DFT results

CaSn$_2$Te$_3$ [P$\bar{3}$m1]
functional: LDA
calculated E$_{gap}$: 0.56 eV

YVNi$_2$Sn$_2$ [R3m]
functional: r²SCAN
hole effective mass m$_h$* harmonically averaged over directions: 1.105 m₀

AgPdSn [F-43m]
functional: PBEsol+DMFT
calculated E$_{gap}$: 0.00 eV

MgAgAs-type ErPdSb
functional: WC
magnetization M: 0.89 μB/atom

C$_{14}$H$_8$Hg$_2$I$_4$S$_6$ [P$\bar{1}$], +0.75% biaxial strain in the (001) plane
functional: HSE06+D3
largest Hg–ligand distance in the first coordination shell: 2.864 Å
strain along the (001) plane normal: -0.914 %

In$_2$GaB$_2$N$_5$ [Cm]
functional: PET-MAD-S 1.6 (machine-learned potential)
volume: 10.1 Å³/atom

Hf$_5$TaGeC$_3$ [P3m1]
functional: r²SCAN
density: 12.21 g/cc
average nearest-neighbor distance: 2.344 Å
lattice constant a: 3.230 Å
lattice parameter c: 17.80 Å
average distance from the Ge site to its 6 nearest neighbors: 2.869 Å

Ga$_4$P$_3$Bi [I$\bar{4}$2m]
functional: r²SCAN
E$_{form}$: -0.32 eV atom⁻¹